Computed values

quartz (SiO2) [P3_221], phosphorus substituting for oxygen (P_O), charge 0, spin 1/2, about C1 symmetry, nucleus: O with 2 Si at 1.61 to 1.62 Å, 3.01 Å from the atom with the most spin
functional: HSE06
l = 1 component of the spin population in the atom's PAW sphere: 0.013 electrons